Compound  Symmetry  System  Functional  Remark  Result
CaClI  C2/m, monoclinic  -  rVV10  -  VRH shear modulus G 6.25 GPa; VRH Young's modulus 16.74 GPa; Poisson's ratio from the Hill-averaged bulk and shear moduli 0.340
Al2B3P5  Imm2  -  PET-OMAD-S (machine-learned potential)  -  VRH shear modulus G 79.42 GPa; VRH Young's modulus 194.7 GPa; Poisson's ratio from the Hill-averaged bulk and shear moduli 0.226; estimated Vickers hardness (empirical correlation) 11.99 GPa; polycrystalline longitudinal sound velocity 9.034 km s⁻¹; isotropic aggregate VS 5.375 km s⁻¹
RbSnAs  R3m, rhombohedral  -  PET-MAD-S 1.6 (machine-learned potential)  -  VRH shear modulus G 20.47 GPa; VRH Young's modulus 49.76 GPa; C11 56.18 GPa; C12 14.71 GPa; C13 15.95 GPa; C33 56.75 GPa
InGe2NbO8  I-4m2  -  PET-OMat-S (machine-learned potential)  -  VRH shear modulus G 70.17 GPa; VRH Young's modulus 187.1 GPa; C11 312.0 GPa; C12 79.78 GPa; C13 133.1 GPa; C33 393.8 GPa
Pb3ZnS4  P4/mmm, tetragonal  -  PBEsol  -  VRH shear modulus G 26.02 GPa; VRH Young's modulus 67.41 GPa; C11 95.12 GPa; C12 55.87 GPa; C13 17.93 GPa; C33 121.1 GPa
Sn2AsS  R-3m, rhombohedral  -  MACE-MPA-0 (machine-learned potential)  -  VRH shear modulus G 22.42 GPa; VRH Young's modulus 59.26 GPa; C11 88.92 GPa; C12 40.40 GPa; C13 44.00 GPa; C33 67.10 GPa
HfNbP2  R3m, rhombohedral  -  MACE-MPA-0 (machine-learned potential)  -  VRH shear modulus G 75.28 GPa; VRH Young's modulus 188.5 GPa; C11 210.8 GPa; C12 47.25 GPa; C13 105.5 GPa; C33 215.8 GPa
LiSr2AgAs2  P-6m2, hexagonal  -  BEEF-vdW  -  VRH shear modulus G 29.83 GPa; VRH Young's modulus 72.20 GPa; C11 97.50 GPa; C12 30.36 GPa; C13 18.27 GPa
LaMnAs  P4/nmm, tetragonal  -  r2SCAN+D3(BJ)  doubtful  VRH shear modulus G 44.97 GPa; VRH Young's modulus 111.4 GPa; C11 142.0 GPa; C12 57.87 GPa; C13 40.23 GPa; C33 96.50 GPa
Mg2Cd3STe4  R3m, rhombohedral  -  PET-OMAD-S (machine-learned potential)  -  VRH shear modulus G 13.20 GPa; VRH Young's modulus 35.73 GPa; C11 61.93 GPa; C12 31.54 GPa; C13 27.70 GPa; C33 68.20 GPa
GaAlPSb  P2221  -  PBEsol+D3(BJ)+SOC  -  VRH shear modulus G 37.52 GPa; VRH Young's modulus 95.63 GPa; max. Γ phonon freq. (computed cell) 401.4 cm⁻¹; Poisson's ratio from the Hill-averaged bulk and shear moduli 0.274; estimated Vickers hardness (empirical correlation) 5.666 GPa; polycrystalline longitudinal sound velocity 5.239 km s⁻¹
InBNAs  R3m, rhombohedral  -  PET-OMat-S (machine-learned potential)  -  VRH shear modulus G 50.18 GPa; VRH Young's modulus 130.5 GPa; C11 201.4 GPa; C12 63.75 GPa; C13 50.12 GPa; C33 250.1 GPa
InGa3Sb4  Pmm2, orthorhombic  -  PBEsol  -  VRH shear modulus G 27.57 GPa; VRH Young's modulus 69.63 GPa; max. Γ phonon freq. (computed cell) 216.2 cm⁻¹; Poisson's ratio from the Hill-averaged bulk and shear moduli 0.263; estimated Vickers hardness (empirical correlation) 4.163 GPa; polycrystalline longitudinal sound velocity 3.906 km s⁻¹
Ti4Ni4In2SbP  I-4, tetragonal  -  PBEsol  -  VRH shear modulus G 74.69 GPa; VRH Young's modulus 190.8 GPa; C11 246.5 GPa; C12 87.15 GPa; C13 93.24 GPa
K2Ba2BiSb  P-4m2, tetragonal  1/1 SL  PET-MAD-S 1.6 (machine-learned potential)  -  VRH shear modulus G 10.97 GPa; VRH Young's modulus 27.59 GPa; Poisson's ratio from the Hill-averaged bulk and shear moduli 0.258; polycrystalline longitudinal sound velocity 2.910 km s⁻¹; isotropic aggregate VS 1.661 km s⁻¹; Debye characteristic temperature from elastic data 151.6 K
Rb4LiI5  R-3m  -  MACE-MPA-0 (machine-learned potential)  -  VRH shear modulus G 2.57 GPa; VRH Young's modulus 7.23 GPa; C11 13.46 GPa; C12 12.81 GPa; C13 9.98 GPa; C33 22.11 GPa
CuHfAs2  R-3m, rhombohedral  -  SevenNet-l3i5 (machine-learned potential)  doubtful: it relaxed to a cell whose proportions differ from the given one's by over 8%  VRH shear modulus G 26.46 GPa; VRH Young's modulus 73.14 GPa; C11 136.2 GPa; C12 65.03 GPa; C13 102.0 GPa; C33 145.6 GPa
BaFeRhP2  I-4m2  -  MACE-MPA-0 (machine-learned potential)  -  VRH shear modulus G 40.11 GPa; VRH Young's modulus 102.5 GPa; C11 163.8 GPa; C12 56.16 GPa; C13 52.46 GPa; C33 82.42 GPa
SnZrICl5  P1, triclinic  -  HSE06  -  VRH shear modulus G 3.96 GPa; VRH Young's modulus 10.18 GPa; ΔE_mix vs. R-3 SnZrCl6 and R-3 SnZrI6 -2.485 meV per atom; Poisson's ratio from the Hill-averaged bulk and shear moduli 0.284; polycrystalline longitudinal sound velocity 2.011 km s⁻¹; isotropic aggregate VS 1.105 km s⁻¹
MoRu3Al2  P4/mmm, tetragonal  -  PET-OMAD-S (machine-learned potential)  -  VRH shear modulus G 108.9 GPa; VRH Young's modulus 282.3 GPa; C11 326.8 GPa; C12 171.2 GPa; C13 184.1 GPa; C33 342.0 GPa
Yb2BiTe  R-3m, rhombohedral  -  SevenNet-l3i5 (machine-learned potential)  -  VRH shear modulus G 9.08 GPa; VRH Young's modulus 24.90 GPa; C11 37.76 GPa; C12 22.21 GPa; C13 34.13 GPa; C33 59.69 GPa
RbInSe  Cmcm, orthorhombic  -  r2SCAN  -  VRH shear modulus G 10.97 GPa; VRH Young's modulus 28.66 GPa; Poisson's ratio from the Hill-averaged bulk and shear moduli 0.307; polycrystalline longitudinal sound velocity 2.938 km s⁻¹; isotropic aggregate VS 1.551 km s⁻¹; Debye characteristic temperature from elastic data 159.5 K
CaMgPtGe2  I-4m2, tetragonal  -  PET-OMat-S (machine-learned potential)  -  VRH shear modulus G 35.32 GPa; VRH Young's modulus 91.37 GPa; C11 108.3 GPa; C12 43.86 GPa; C13 56.82 GPa; C33 142.4 GPa
LuTlSe2  R-3m, rhombohedral  -  PET-OMAD-S (machine-learned potential)  -  VRH shear modulus G 19.15 GPa; VRH Young's modulus 49.66 GPa; C11 64.05 GPa; C12 26.05 GPa; C13 30.05 GPa; C33 65.47 GPa